Simulation summary

When Ba₂AuCu [R3m] ([11̄00] axis strained uniaxially by +1.2%) is calculated with DFT-PBEsol, the atomic volume is 36.2 Å3/atom.